Within r²SCAN+rVV10, SmAuBi2 (P4/nmm) is found to have a plasma frequency of 4.79 eV, an rms electron group velocity at E<sub>F</sub> of 8.55 ×10⁵ m/s, a bulk resistivity × electron mean free path of 20.6 ×10⁻¹⁶ Ω m², a smallest principal plasma frequency of 3.51 eV, a maximum plasma frequency of 5.32 eV and a resistivity × MFP along the best axis of 17.8 ×10⁻¹⁶ Ω m².

intermetallic TbAu₃Al₇ (R3̄c) was studied in DFT-r2SCAN, where its plasma frequency equals 3.56 eV, its rms electron group velocity at E<sub>F</sub> equals 7.01 ×10⁵ m/s, its bulk resistivity × electron mean free path equals 28.5 ×10⁻¹⁶ Ω m², its smallest principal plasma frequency equals 2.13 eV, its maximum plasma frequency equals 4.10 eV and its resistivity × MFP along the best axis equals 22.2 ×10⁻¹⁶ Ω m².

Pd<sub>2</sub>AgS (P2<sub>1</sub>/c) was studied in DFT-r2SCAN, where its plasma frequency equals 3.11 eV, its rms electron group velocity at E<sub>F</sub> equals 3.46 ×10⁵ m/s, its bulk resistivity × electron mean free path equals 19.1 ×10⁻¹⁶ Ω m², its smallest principal plasma frequency equals 2.79 eV, its maximum plasma frequency equals 3.40 eV and its resistivity × MFP along the best axis equals 17.0 ×10⁻¹⁶ Ω m².

Nb2MoB2 (P4/mbm) was studied in DFT-r2SCAN, where its plasma frequency equals 3.44 eV, its rms electron group velocity at E<sub>F</sub> equals 4.60 ×10⁵ m/s, its bulk resistivity × electron mean free path equals 20.6 ×10⁻¹⁶ Ω m², its smallest principal plasma frequency equals 3.17 eV, its maximum plasma frequency equals 3.92 eV and its resistivity × MFP along the best axis equals 15.3 ×10⁻¹⁶ Ω m².

Sr<sub>3</sub>Mg<sub>4</sub>Ge<sub>4</sub> (Immm) was studied in DFT-r2SCAN, where its plasma frequency equals 1.01 eV, its rms electron group velocity at E<sub>F</sub> equals 3.07 ×10⁵ m/s, its bulk resistivity × electron mean free path equals 165 ×10⁻¹⁶ Ω m², its smallest principal plasma frequency equals 0.50 eV, its maximum plasma frequency equals 1.44 eV and its resistivity × MFP along the best axis equals 95.7 ×10⁻¹⁶ Ω m².

PuCdSb2 (P4/nmm) was studied in r²SCAN+rVV10, where its plasma frequency equals 1.91 eV, its rms electron group velocity at E<sub>F</sub> equals 2.37 ×10⁵ m/s, its bulk resistivity × electron mean free path equals 41.5 ×10⁻¹⁶ Ω m², its smallest principal plasma frequency equals 0.52 eV, its maximum plasma frequency equals 2.31 eV and its resistivity × MFP along the best axis equals 28.8 ×10⁻¹⁶ Ω m².

Within DFT-r2SCAN, Ni<sub>4</sub>Ge<sub>3</sub>Si (P2<sub>1</sub>/m) is found to have a plasma frequency of 5.08 eV, an rms electron group velocity at E<sub>F</sub> of 6.91 ×10⁵ m/s, a bulk resistivity × electron mean free path of 13.7 ×10⁻¹⁶ Ω m², a smallest principal plasma frequency of 4.63 eV, a maximum plasma frequency of 5.32 eV and a resistivity × MFP along the best axis of 11.4 ×10⁻¹⁶ Ω m².

Sr7Sn3N2 (Cmmm) was studied in DFT-r2SCAN, where its plasma frequency equals 1.40 eV, its rms electron group velocity at E<sub>F</sub> equals 4.17 ×10⁵ m/s, its bulk resistivity × electron mean free path equals 115 ×10⁻¹⁶ Ω m², its smallest principal plasma frequency equals 0.56 eV, its maximum plasma frequency equals 1.88 eV and its resistivity × MFP along the best axis equals 64.9 ×10⁻¹⁶ Ω m².

Hf<sub>3</sub>Ru<sub>3</sub>SiP<sub>2</sub> (P-62m) was studied in DFT-r2SCAN, where its plasma frequency equals 3.60 eV, its rms electron group velocity at E<sub>F</sub> equals 4.05 ×10⁵ m/s, its bulk resistivity × electron mean free path equals 16.4 ×10⁻¹⁶ Ω m², its smallest principal plasma frequency equals 2.65 eV, its maximum plasma frequency equals 4.98 eV and its resistivity × MFP along the best axis equals 8.77 ×10⁻¹⁶ Ω m².

Within DFT-r2SCAN, Zr<sub>6</sub>GaP<sub>2</sub> (P-62m) is found to have a plasma frequency of 2.36 eV, an rms electron group velocity at E<sub>F</sub> of 4.09 ×10⁵ m/s, a bulk resistivity × electron mean free path of 36.9 ×10⁻¹⁶ Ω m², a smallest principal plasma frequency of 1.68 eV, a maximum plasma frequency of 3.33 eV and a resistivity × MFP along the best axis of 19.3 ×10⁻¹⁶ Ω m².

Within DFT-r2SCAN, CaPdSi (Imm2) is found to have a plasma frequency of 4.03 eV, an rms electron group velocity at E<sub>F</sub> of 5.52 ×10⁵ m/s, a bulk resistivity × electron mean free path of 18.6 ×10⁻¹⁶ Ω m², a smallest principal plasma frequency of 2.72 eV, a maximum plasma frequency of 5.57 eV and a resistivity × MFP along the best axis of 10.4 ×10⁻¹⁶ Ω m².

Ba<sub>8</sub>RhAu<sub>2</sub>Sn (P2/m) was studied in DFT-r2SCAN, where its plasma frequency equals 1.57 eV, its rms electron group velocity at E<sub>F</sub> equals 2.31 ×10⁵ m/s, its bulk resistivity × electron mean free path equals 51.4 ×10⁻¹⁶ Ω m², its smallest principal plasma frequency equals 1.51 eV, its maximum plasma frequency equals 1.61 eV and its resistivity × MFP along the best axis equals 48.6 ×10⁻¹⁶ Ω m².

WC-type HfS was studied in DFT-r2SCAN, where its plasma frequency equals 1.02 eV, its rms electron group velocity at E<sub>F</sub> equals 3.44 ×10⁵ m/s, its bulk resistivity × electron mean free path equals 202 ×10⁻¹⁶ Ω m², its smallest principal plasma frequency equals 0.93 eV, its maximum plasma frequency equals 1.19 eV and its resistivity × MFP along the best axis equals 180 ×10⁻¹⁶ Ω m².

Within DFT-r2SCAN, Pt<sub>5</sub>Cu<sub>4</sub>Ga (P4/mmm) is found to have a plasma frequency of 6.32 eV, an rms electron group velocity at E<sub>F</sub> of 6.76 ×10⁵ m/s, a bulk resistivity × electron mean free path of 9.16 ×10⁻¹⁶ Ω m², a smallest principal plasma frequency of 5.72 eV, a maximum plasma frequency of 6.60 eV and a resistivity × MFP along the best axis of 7.96 ×10⁻¹⁶ Ω m².

Within DFT-r2SCAN, Mg2GaAl3 (R-3m) is found to have a plasma frequency of 8.11 eV, an rms electron group velocity at E<sub>F</sub> of 11.5 ×10⁵ m/s, a bulk resistivity × electron mean free path of 8.92 ×10⁻¹⁶ Ω m², a smallest principal plasma frequency of 7.86 eV, a maximum plasma frequency of 8.58 eV and a resistivity × MFP along the best axis of 8.14 ×10⁻¹⁶ Ω m².

HfRh<sub>5</sub>Ge (P4/mmm) was studied in DFT-r2SCAN, where its plasma frequency equals 4.80 eV, its rms electron group velocity at E<sub>F</sub> equals 4.35 ×10⁵ m/s, its bulk resistivity × electron mean free path equals 10.1 ×10⁻¹⁶ Ω m², its smallest principal plasma frequency equals 4.74 eV, its maximum plasma frequency equals 4.83 eV and its resistivity × MFP along the best axis equals 9.95 ×10⁻¹⁶ Ω m².

V<sub>10</sub>Ge<sub>7</sub> (P-31m) was studied in DFT-r2SCAN, where its plasma frequency equals 1.90 eV, its rms electron group velocity at E<sub>F</sub> equals 1.79 ×10⁵ m/s, its bulk resistivity × electron mean free path equals 26.2 ×10⁻¹⁶ Ω m², its smallest principal plasma frequency equals 1.89 eV, its maximum plasma frequency equals 1.90 eV and its resistivity × MFP along the best axis equals 26.0 ×10⁻¹⁶ Ω m².

Within DFT-r2SCAN, Sc5CS4 (I4/m) is found to have a plasma frequency of 4.52 eV, an rms electron group velocity at E<sub>F</sub> of 5.48 ×10⁵ m/s, a bulk resistivity × electron mean free path of 13.7 ×10⁻¹⁶ Ω m², a smallest principal plasma frequency of 4.23 eV, a maximum plasma frequency of 5.06 eV and a resistivity × MFP along the best axis of 12.1 ×10⁻¹⁶ Ω m².

AuZnGa<sub>2</sub> (P2<sub>1</sub>/m) was studied in DFT-r2SCAN, where its plasma frequency equals 6.20 eV, its rms electron group velocity at E<sub>F</sub> equals 10.2 ×10⁵ m/s, its bulk resistivity × electron mean free path equals 13.7 ×10⁻¹⁶ Ω m², its smallest principal plasma frequency equals 5.67 eV, its maximum plasma frequency equals 6.65 eV and its resistivity × MFP along the best axis equals 12.1 ×10⁻¹⁶ Ω m².

Within DFT-r2SCAN, La12Ni6Ge (Im-3) is found to have a plasma frequency of 2.01 eV, an rms electron group velocity at E<sub>F</sub> of 2.00 ×10⁵ m/s and a bulk resistivity × electron mean free path of 26.8 ×10⁻¹⁶ Ω m².

Mg<sub>3</sub>Au<sub>2</sub>Zn<sub>2</sub>P<sub>4</sub> (P-3m1) was studied in DFT-r2SCAN, where its plasma frequency equals 1.94 eV, its rms electron group velocity at E<sub>F</sub> equals 4.93 ×10⁵ m/s, its bulk resistivity × electron mean free path equals 69.8 ×10⁻¹⁶ Ω m², its smallest principal plasma frequency equals 1.16 eV, its maximum plasma frequency equals 2.23 eV and its resistivity × MFP along the best axis equals 56.3 ×10⁻¹⁶ Ω m².

Cu<sub>2</sub>AuIn<sub>4</sub> (R-3m) was studied in DFT-r2SCAN, where its plasma frequency equals 7.55 eV, its rms electron group velocity at E<sub>F</sub> equals 11.8 ×10⁵ m/s, its bulk resistivity × electron mean free path equals 10.5 ×10⁻¹⁶ Ω m², its smallest principal plasma frequency equals 6.67 eV, its maximum plasma frequency equals 7.95 eV and its resistivity × MFP along the best axis equals 9.51 ×10⁻¹⁶ Ω m².

Within DFT-r2SCAN, Cu5Zn3 (Cmmm) is found to have a plasma frequency of 9.03 eV, an rms electron group velocity at E<sub>F</sub> of 11.8 ×10⁵ m/s, a bulk resistivity × electron mean free path of 7.32 ×10⁻¹⁶ Ω m², a smallest principal plasma frequency of 8.92 eV, a maximum plasma frequency of 9.25 eV and a resistivity × MFP along the best axis of 7.00 ×10⁻¹⁶ Ω m².

YZrSb<sub>2</sub> (R-3m) was studied in r²SCAN+rVV10, where its plasma frequency equals 4.00 eV, its rms electron group velocity at E<sub>F</sub> equals 5.36 ×10⁵ m/s, its bulk resistivity × electron mean free path equals 17.6 ×10⁻¹⁶ Ω m², its smallest principal plasma frequency equals 3.81 eV, its maximum plasma frequency equals 4.09 eV and its resistivity × MFP along the best axis equals 16.9 ×10⁻¹⁶ Ω m².

Within DFT-r2SCAN, SrRh<sub>2</sub>B<sub>2</sub> (Fddd) is found to have a plasma frequency of 2.32 eV, an rms electron group velocity at E<sub>F</sub> of 4.27 ×10⁵ m/s, a bulk resistivity × electron mean free path of 41.0 ×10⁻¹⁶ Ω m², a smallest principal plasma frequency of 1.69 eV, a maximum plasma frequency of 2.71 eV and a resistivity × MFP along the best axis of 31.4 ×10⁻¹⁶ Ω m².

Within DFT-r2SCAN, Ca<sub>3</sub>Mg<sub>2</sub>Ga<sub>4</sub> (C2/m) is found to have a plasma frequency of 3.48 eV, an rms electron group velocity at E<sub>F</sub> of 5.42 ×10⁵ m/s, a bulk resistivity × electron mean free path of 23.5 ×10⁻¹⁶ Ω m², a smallest principal plasma frequency of 2.86 eV, a maximum plasma frequency of 3.86 eV and a resistivity × MFP along the best axis of 20.4 ×10⁻¹⁶ Ω m².

Within DFT-r2SCAN, La<sub>2</sub>Zn<sub>4</sub>GaGe<sub>3</sub> (P-4m2) is found to have a plasma frequency of 4.04 eV, an rms electron group velocity at E<sub>F</sub> of 8.02 ×10⁵ m/s, a bulk resistivity × electron mean free path of 26.0 ×10⁻¹⁶ Ω m², a smallest principal plasma frequency of 2.04 eV, a maximum plasma frequency of 4.73 eV and a resistivity × MFP along the best axis of 19.7 ×10⁻¹⁶ Ω m².

Within DFT-r2SCAN, Sc<sub>4</sub>NiGe<sub>8</sub> (Pmm2) is found to have a plasma frequency of 4.09 eV, an rms electron group velocity at E<sub>F</sub> of 6.46 ×10⁵ m/s, a bulk resistivity × electron mean free path of 20.1 ×10⁻¹⁶ Ω m², a smallest principal plasma frequency of 2.01 eV, a maximum plasma frequency of 5.14 eV and a resistivity × MFP along the best axis of 13.2 ×10⁻¹⁶ Ω m².

Within DFT-r2SCAN, Sc<sub>2</sub>FeGa<sub>3</sub> (P-1) is found to have a plasma frequency of 1.75 eV, an rms electron group velocity at E<sub>F</sub> of 1.92 ×10⁵ m/s, a bulk resistivity × electron mean free path of 34.1 ×10⁻¹⁶ Ω m², a smallest principal plasma frequency of 1.43 eV, a maximum plasma frequency of 2.13 eV and a resistivity × MFP along the best axis of 25.8 ×10⁻¹⁶ Ω m².

La5InAl4 (P4/mmm) was studied in DFT-r2SCAN, where its plasma frequency equals 2.90 eV, its rms electron group velocity at E<sub>F</sub> equals 5.43 ×10⁵ m/s, its bulk resistivity × electron mean free path equals 38.9 ×10⁻¹⁶ Ω m², its smallest principal plasma frequency equals 2.58 eV, its maximum plasma frequency equals 3.04 eV and its resistivity × MFP along the best axis equals 33.8 ×10⁻¹⁶ Ω m².

Within DFT-r2SCAN, SrLaPt8B2 (P6/mmm) is found to have a plasma frequency of 3.75 eV, an rms electron group velocity at E<sub>F</sub> of 5.57 ×10⁵ m/s, a bulk resistivity × electron mean free path of 21.8 ×10⁻¹⁶ Ω m², a smallest principal plasma frequency of 2.85 eV, a maximum plasma frequency of 5.10 eV and a resistivity × MFP along the best axis of 13.0 ×10⁻¹⁶ Ω m².

Within DFT-r2SCAN, FeNi<sub>5</sub>Zn<sub>2</sub> (I4/mmm) is found to have a plasma frequency of 3.18 eV, an rms electron group velocity at E<sub>F</sub> of 3.46 ×10⁵ m/s, a bulk resistivity × electron mean free path of 19.6 ×10⁻¹⁶ Ω m², a smallest principal plasma frequency of 2.43 eV, a maximum plasma frequency of 3.50 eV and a resistivity × MFP along the best axis of 16.3 ×10⁻¹⁶ Ω m².